Calculated properties

Task: estimate the LDA result for the (001) face of ZrGaH₃ in #63 (5.5 Å thick film).
Answer: density of states within about 0.2 eV of the Fermi level 0.268 states/eV per atom

Task: estimate the PBEsol result for the (001) surface of S in Pm-3m (5.1 Å film).
Answer: surface energy 0.3 J/m2

Q: What does PBE give for BaCaW₂O₈ in #5?
A: The lattice constant a is 7.833 Å, the lattice constant b is 12.22 Å and the lattice constant c is 5.539 Å.

Task: estimate the PBEsol result for a neutral O vacancy in IrO2 in P42/mnm (24-atom cell, O-rich).
Answer: defect formation energy 3.6 eV